## Ruddlesden-Popper Sr4Ti3O10 with 2 Sr replaced by Ca per 2 formula units, lowest arrangement found, stress-free, space group Pc
r2SCAN+rVV10 results
remark: not checked against measurements; the Ruddlesden-Popper cell can't hold tilts that may lower it
mean bond length of Ca: 2.455 Å
shortest bond of Ca: 2.349 Å
effective coordination number of Ca: 6.5
largest displacement of Ca from its ideal site: 0.19 Å
mean bond length of Sr: 2.692 Å
shortest bond of Sr: 2.385 Å